Calculated properties

According to WC, CaTcF6 in P312 has a theoretical band gap of 0.0 eV.
According to MS1, PdRuHf2P2 in P-4m2 has a theoretical band gap of 0.5 eV.
According to LDA, L10 iron palladium in P4/mmm has a theoretical band gap of 0.0 eV.
According to optPBE-vdW, MoBaSe3 in P6_3/mmc has a theoretical band gap of 0.0 eV.
At the LC-ωPBE level, In2Si2O7 in C2/m (at 10 GPa) shows a theoretical band gap of 10.5 eV.
At the PBEsol level, Hf5Zr3Si8 in Pm shows a theoretical band gap of 0.0 eV.
At the PBEsol+DMFT level, PbFeBa2O6 in Fm-3m (at p = 3 GPa) (remark: not the ground state) shows a theoretical band gap of 0.0 eV.
According to SCAN+rVV10, SnZn3Co4 in I4/mmm has a theoretical band gap of 0.0 eV.
At the HSE06 level, AlInCu2O4 in P2/m (at p = 4.5 GPa) shows a theoretical band gap of 2.6 eV.
At the HLE17 level, Sn2GeSeTe2 in P3m1 (-1% biaxial strain in the (0001) plane) shows a theoretical band gap of 0.8 eV.
At the HSEsol level, Y2ZrP3 in P-3m1 shows a theoretical band gap of 0.0 eV.
At the PBEsol level, VNb11 in Cmmm shows a theoretical band gap of 0.0 eV.